Computed values

Compound, Space group, System, Functional, Remark, Result
(001) monoclinic Ni2Cu surface, "C2/c, no. 15", film thickness 8.1 Å, HSEsol, -, theoretical bandgap 0.00 eV
Mg2SeTe, R-3m, -, sX-LDA, -, theoretical minimum direct band gap 1.563 eV
(001) orthorhombic EuNiSi2 surface, "Cmcm, no. 63", film thickness 4.0 Å, GGA-PBEsol, not the ground state, density of states within about 0.2 eV of the Fermi energy 1.477 states/eV per atom; spin polarisation of the electronic states near the Fermi level 48.30 %; largest atomic spin magnetic moment 6.781 μB
(11-20) wurtzite MnTe surface, -, film thickness 4.4 Å, optB86b-vdW, not the ground state; doubtful: it includes the strain energy of another functional's geometry, specific surface energy 0.45 J/m^2
(110) tetragonal Pd2GeSi surface, "P4mm, no. 99", film thickness 19.3 Å, r²SCAN, -, density of states within about 0.2 eV of the Fermi energy 0.232 states/eV per atom
tetragonal SrZnSb2, "I4/mmm, no. 139", -, GGA-PBEsol, -, ΔHf -0.58 eV per atom
tetragonal Y2IrPdC, "P4/mmm, no. 123", "Va_Ir×, vs. pure elements, 40 atoms/cell", OFR2, doubtful: it includes the strain energy of another functional's geometry, energy of formation 3.54 eV
cubic ScFeGa3, "Pm-3m, no. 221", "Si_Ga (10-fold site), 1 of 18 replaced", PBEsol+DMFT, -, maximum long-time d-shell magnetic moment in the paramagnetic phase 0.586 μB; largest instantaneous d-electron local moment 1.831 μB